Q: What does DFT-r2SCAN give for orthorhombic hafnium zirconium cadmium carbide (HfZrCdC) (Amm2) (+3.38% shear strain between [100] and [010])?
A: The average DOS within approximately ±0.2 eV of the Fermi level is 0.335 states/eV per atom, the strain energy Es is 6.066 meV atom⁻¹ and the τ_shear is 3.312 GPa.